Computed values

WC run on Ge3Si in R3m, As substituting for Ge (next to 4 Ge), 1 in 21 (remark: doubtful: it includes the strain energy of another functional's geometry) finished: substitution energy = 0.6 eV
PET-OMat-S (machine-learned potential) run on AuCu3Sn4 in C2/m, cadmium on the gold site (Cd_{Au}), 1 of 4 replaced finished: substitution energy = 1.0 eV
r²SCAN run on ordered Ge0.5SiSn0.5C in P3m1, phosphorus on the carbon site (P_{C}) (next to 4 Si), 1 of 8 replaced finished: substitution energy = -1.1 eV
GGA-PBE run on AuIn2 in Fm-3m, Ag substituting for Au, 1 in 8 finished: substitution energy = 0.7 eV
GGA-PBEsol run on ordered Ga1.5Al0.5O3 in R3, indium on the aluminum site (In_{Al}), 1 of 4 replaced (remark: doubtful) finished: substitution energy = 4.4 eV
GGA-PBE run on Y2CoAgSb2 in R3m, Mg substituting for Ag, 1 in 4 (remark: doubtful: it includes the strain energy of another functional's geometry) finished: substitution energy = 1.5 eV
SevenNet-0 (machine-learned potential) run on Ir3Ge7-type Mo3Sb7, arsenic on the antimony site (As_{Sb}) (7-fold site), 1 of 28 replaced finished: substitution energy = -0.3 eV
PET-OMAD-S (machine-learned potential) run on ordered Ga0.625Al0.375As in P3m1, silicon on the gallium site (Si_{Ga}) (site 5 of 5), 1 of 15 replaced finished: substitution energy = 0.7 eV
vdW-DF-cx run on Ba3In2O5F2 in I4/mmm, lead on the indium site (Pb_{In}), 1 of 4 replaced (remark: doubtful: it includes the strain energy of another functional's geometry) finished: substitution energy = 2.3 eV
PET-MAD-S 1.6 (machine-learned potential) run on cubic SrTiO3 in Pm-3m, Bi substituting for Sr, 1 in 8 finished: substitution energy = 6.0 eV
PBE+D3(BJ) run on Al4TeSe2S in P3m1, As substituting for Se (site 2 of 2), 1 in 8 finished: substitution energy = 1.8 eV
r2SCAN+D3(BJ)-ATM run on YScSi2O7 in C2, antimony on the silicon site (Sb_{Si}), 1 of 6 replaced (remark: doubtful: it includes the strain energy of another functional's geometry) finished: substitution energy = 6.8 eV
GGA-PBEsol run on Co3PtSi4 in R3, Zn substituting for Co, 1 in 12 finished: substitution energy = 2.7 eV
PW91 run on SnGe2SeTe2 in P3m1, As substituting for Se, 1 in 4 (remark: doubtful: it includes the strain energy of another functional's geometry) finished: substitution energy = 1.0 eV
SevenNet-l3i5 (machine-learned potential) run on CuZnO2 in P3m1, chlorine on the oxygen site (Cl_{O}) (site 2 of 6), 1 of 18 replaced finished: substitution energy = 0.6 eV
r2SCAN+rVV10 run on CaF2 in Fm-3m, Cl substituting for F, 1 in 32 finished: substitution energy = 3.5 eV